formula; functional; remark; static dielectric constant
amorphous Ge33Te67; DFT (r2SCAN); a learned potential made the glass; 27.5